{"compound": "Hf3PTe3", "space_group": "P21/m, monoclinic", "system": "(010)-oriented surface, film 5.7 angstroms in thickness", "method": "r²SCAN+SOC", "E_vac − EF [eV]": 4.44}